HSE06 + one-dimensional multiphonon theory gives a substitutional C impurity at the N site (CN) in h-BN (net spin 0 μB at charge +1 and 1 μB at charge 0) (remark: such values missed their lab check badly, and real capture can be far faster) a direct multiphonon hole capture cross-section at 300 K, charge state 0 of 1.6e-15 cm², a direct multiphonon hole capture cross-section at 150 K, charge state 0 of 2.4e-15 cm², a direct multiphonon hole capture cross-section at 450 K, charge state 0 of 1.2e-15 cm², a direct multiphonon hole capture coefficient at 300 K for the defect in charge state 0 of 1.2e-08 cm³/s and an activation energy of the hole capture cross section near 300 K for charge state 0 of -0.02 eV.
HSE06 on r²SCAN geometries gives a Zn atom (bonded to 4 O at 1.88 to 2.09 Å) in a-InGaZnO (In:Ga:Zn = 2:1:3) (defect-free, quenched sample 7) (remark: such values missed their lab check; a learned potential made the glass; the sign means little, as η is near 1) a C_Q(⁶⁷Zn) of -24.5 MHz.
r2SCAN gives a Ga atom (bonded to 4 O; 3.32 Å from the defect) at interstitial H (charge -1; as a hydroxyl; nearest metals Zn at 2.7 Å, In at 2.7 Å, In at 3.1 Å, Zn at 3.2 Å and Ga at 3.3 Å) in a-InGaZnO (In:Ga:Zn = 1:4:1) (remark: not checked against measurements; a learned potential made the glass; metals trap two of the electrons, and in HSE06 such forms are almost never as stable as charge +1; without the cell's charged background, about 0.2 eV higher per unit of positive charge; with the core hole its sign may differ) an initial-state Ga 1s binding energy relative to the average for gallium in the defect-free film of -0.10 eV and an initial-state Ga 1s core-level shift (CLS) from the same atom's binding energy in the pristine structure of 0.10 eV.
r²SCAN+rVV10 gives the band of the bend of OH bonded to Hf and Si (mixed with the Si-O stretch of O bonded to Hf and Si; 2 modes per cell) at the reacting site after the step O-HfBr3* + NH3 → O-HfBr2(NH2)* + HBr (earlier: HfBr4 binds at O-H and loses Br as HBr) on α-cristobalite SiO2(101) with a single-silanol density of 4.9 nm⁻² (1.6 nm² cell) (remark: not checked against measurements; the product may have lower forms) an infrared intensity per cell for polarization perpendicular to the surface of 540 km/mol.
optB88-vdW//rev-vdW-DF2 predicts that SiH2I adsorbed on Si-terminated Mo3Si(110) precovered with 5.9 I per nm² (1.35 nm² cell) (remark: the same calculation in rev-vdW-DF2 missed its lab check on clean surfaces; an adsorbed state may be short-lived) has an adsorption energy difference from the bare surface (positive if weaker) of 1.68 eV.
r²SCAN+rVV10 gives the band of the antisymmetric Si-C stretch of CH3 bonded to Si (mixed with the rock of CH3 bonded to Si; 2 modes per cell) at the reacting site after the step Ge-H* + SiMe3(NMe2) → Ge-SiMe3* + HNMe2 on (2×1)-reconstructed Ge(100) surface with each dimer atom capped by a single H (1.3 nm² cell) (remark: the product may have lower forms) a bond length averaged over the stretching bonds of 1.871 Å, a Cartesian interatomic force constant along the bond of 14.3 eV/Å² and a proportion of the band due to the named motion of 50 %.
ωB97X-D3(BJ) predicts that Al(N(CH3)2)3 + SiH4 → Al(N(CH3)2)2(SiH3) + HN(CH3)2 (silylation, gas phase) has an entropy of reaction at 298 K and 1 bar of 50.4 J/(mol K).
HSE06+D3(BJ)//r²SCAN+rVV10 predicts that a 6-atom Al cluster on bare InP(110) (lowest form found, unreacted with the surface) (remark: the same calculation in r2SCAN+rVV10 missed its lab check; may include a change of the surface itself; the intact adatom is only metastable; rests on an intact structure that is metastable against reacting with the surface; the flat form isn't level) has a −E_form per atom of the adsorbed cluster, relative to isolated adatoms (positive = stable) of 0.63 eV.
rev-vdW-DF2 gives SiH2Cl2* dissociation to SiHCl2* + H* on the (112) face of Si-terminated tetragonal WSi2 carrying 4.8 CH3 per nm² (1.24 nm² cell) (remark: the surface itself rearranges; the saddle is mainly another motion than the bond's breaking) a r(Si···H) of the scissile bond in the transition structure of 1.52 Å, a TS imaginary mode frequency with a frozen slab (absolute value) of 47 cm^-1, a net charge on the adsorbate at the saddle point (Bader partitioning) of -0.11 e and a zero-point energy contribution to the forward activation barrier of -0.03 eV.
rev-vdW-DF2 predicts that an ordered monolayer of the carboxylic acid C12H22O2 (R-COOH → RCOO* + H*, R = undec-10-enyl, H* on a surface anion) on clean monoclinic HfO2(001) (2.53 molecules per nm², 2 per cell) (remark: this kind of calculation missed its lab check; includes a rearrangement of the surface) has a film thickness from the topmost atom of the uncoated substrate to the topmost atom of the monolayer, ignoring hydrogen of 8.2 Å.
r2SCAN gives an O atom (bonded to 1 In, 1 Ga and 1 Zn; to 2 In, 1 Ga and 1 Zn without the defect; 3.42 Å from the defect) at interstitial H (charge -1; as H on metal; nearest metals Zn at 1.6 Å, Zn at 1.8 Å, Zn at 3.0 Å, Zn at 3.6 Å and Ga at 3.7 Å) in a-InGaZnO (In:Ga:Zn = 3:1:2) (remark: not checked against measurements; a learned potential made the glass; usually not the lowest form at this charge; includes a lasting rearrangement of the glass; without the cell's charged background, about 0.2 eV higher per unit of positive charge; with the core hole its sign may differ) an initial-state O 1s binding energy relative to the average for oxygen in the defect-free film of -0.25 eV and an initial-state O 1s core-level shift (CLS) from the same atom's binding energy in the pristine structure of -0.35 eV.
HSE06 on r²SCAN geometries predicts that an O atom (bonded to 2 Ga and 1 Zn at 1.85 to 2.06 Å) in a-InGaZnO (In:Ga:Zn = 1:1:2) (defect-free, quenched sample 7) (remark: such values missed their lab check; a learned potential made the glass) has a C_Q (e²qQ/h) of ¹⁷O of 4.50 MHz.
BEEF-vdW on rev-vdW-DF2 geometries predicts that an ordered monolayer of the carboxylic acid C13H23F3O2 (R-COOH → RCOO* + H*, R = 12,12,12-trifluorododecyl, H* on a surface anion) on bare rutile SnO2(110) (remark: not checked against measurements; sensitive to the slab's thickness; a small difference, which magnifies errors) has a reaction energy per additional molecule as coverage goes from 2.33 to 3.11 nm⁻² (negative if favourable) of -2.3 eV.
PBEsol + defect scattering theory predicts that off-center N on the Si site in Ru2Si in Pnma (remark: not checked against measurements) has an orientationally averaged specific residual resistivity (dilute limit) of 27.4 μΩ cm per at.%.
HSE06 predicts that a substitutional Na impurity at the Al site (NaAl) in ordered Ga0.125Al0.875N in Cm (an ordered alloy, on the 2a site with 4 N neighbours at a mean 1.90 Å, with the pure elements as reservoirs) (remark: a lower state may be missing; not checked against measurements) has an energy of defect formation with the Fermi level at the gap centre of 5.76 eV, a favored charge state for the Fermi level at the gap center of -2 e, a defect formation energy at the valence band maximum (q = -1) of 9.17 eV and a defect formation energy at the valence band maximum (q = -2) of 10.99 eV.
HSE06 predicts that interstitial Pt (Pt_i) in hafnon (HfSiO4) (remark: a lower state may be missing; spin-orbit coupling matters here, and is left out; less sure for a partly filled d or f shell; a charge may not be stable; the host's gap may be too narrow; this method missed its lab check) has a trap level Et − Ev (4+/3+) of 1.34 eV, a trap depth Ec − Et (4+/3+) of 5.91 eV, a trap level Et − Ev (3+/2+) of 1.51 eV, a trap depth Ec − Et (3+/2+) of 5.74 eV, a trap level Et − Ev (2+/+) of 3.00 eV and a trap depth Ec − Et (2+/+) of 4.25 eV.
r2SCAN predicts that the F–vacancy complex (FO–VO) in zircon-type ZrSiO4 (charge +3, atom: O with 2 Si at 1.69 to 1.72 Å and 2 Zr at 2.38 to 2.53 Å, 1.7 Å from the defect) has a ground-state q_Bader(O) of -1.61 e and a shift in the QTAIM atomic charge of O from its value in the defect-free crystal of -0.13 e.
RPBE on rescaled rev-vdW-DF2 geometries predicts that Si-terminated IrSi(011) with subsurface interstitial P (axes b < a < c, 1.3 P atoms/nm², most stable site up to 2.15 Å deep) (remark: the same calculation in rev-vdW-DF2 missed its lab check on pure metals; a host atom moved far off its site; metastable, as a structure with a displaced host atom lies over 1 eV lower) has a phosphorus absorption energy (gas reference: PH3 minus 3/2 H2, negative for exothermic uptake) of 1.64 eV and a relative energy vs. surface P of 2.11 eV.
r2SCAN predicts that MgZnO2 (space group 26, Pmc2₁) with an Zr concentration of 6.6×10²⁰ cm⁻³ on Mg sites (3.12% of them) (ordered alloy, periodic array of neutral dopants, at the undoped r2SCAN lattice, no spin-orbit coupling) (remark: not checked against measurements) has a doping-induced valence band edge shift (aligned at the host cores) of -0.011 eV, a retained spectral weight at the valence band maximum (VBM) of 90 %, a Zr contribution to the valence band maximum of 0.0 %, a shift of the conduction band minimum on doping, referenced to the host atomic cores of -0.078 eV, a fraction of spectral weight preserved at the conduction band edge of 98 % and a CBM weight on Zr of 0.9 %.
PBEsol on r²SCAN geometries predicts that one Mn interstitial in organosilicate glass (SiCOH) with one CH3 per Si (charge 0, mean over cells' lowest sites) (remark: not checked against measurements; the glass is a bond-switching model) has an incorporation energy with respect to bulk Mn of 3.34 eV and a solution energy relative to a free Mn atom of -1.21 eV.
optB88-vdW//rev-vdW-DF2 gives the reaction AlH3(N(CH3)3)* → AlH2(N(CH3)3)* + H* on Al-terminated γ-TiAl(110) precovered with 8.8 Cl per nm² (1.37 nm² cell) (remark: the same calculation in rev-vdW-DF2 missed its lab check on clean surfaces' barriers; the surface itself rearranges; the layer rearranges into a lower form than its reference; an adsorbed state may be short-lived; it may split as it lands; the layer has a lower arrangement that the search missed; counts from the reactant's rearranged layer; the search may have missed a lower arrangement of the layer; may include a further rebuilding of the surface; the layer is metastable; no saddle, as the path falls straight to the products) an Ea along the proposed path (from the adsorbed reactant) of 0.36 eV.
RPBE-D3//r²SCAN+rVV10 predicts that Pt(MeCp)Me3 adsorbed on bare rutile TiO2(110) (coverage 0.87 per nm², intact) (remark: not checked against measurements; depends on the slab's thickness) has an E_slab+ads − E_slab − E_ads,free of -1.18 eV.
r²SCAN+rVV10//rev-vdW-DF2 predicts that the reaction Ni(dmap)2* → Ni(CH3N(CH3)CHCH(CH3)O)(dmap)* + H* on Ni/Si-terminated NiSi(111) precovered with 3.9 CH3 per nm² (1.54 nm² cell, dmap: 1-dimethylamino-2-propoxide) (remark: the same calculation in rev-vdW-DF2 missed its lab check on clean surfaces' barriers; a bond is so stretched that an adsorbate may be little more than its pieces; the layer rearranges into a higher form than its reference, and a lower one may exist) has an activation energy from the adsorbed reactant of 2.10 eV.
harmonic transition-state theory on r²SCAN+rVV10//rev-vdW-DF2 predicts that MoO2I2(ads) → MoOI2(ads) + O(ads) on Mo(110) at a NH precoverage of 10.7 nm⁻² (1.12 nm² cell) (remark: the same calculation in rev-vdW-DF2 missed its lab check on clean surfaces' barriers; the saddle has no imaginary mode on a rigid slab; the layer rearranges into a higher form than its reference, and a lower one may exist; may be too fast, as any rise to the separated fragments isn't counted) has a log10 of the reactive uptake coefficient at 300 °C, excluding site blocking by the layer of 0.0.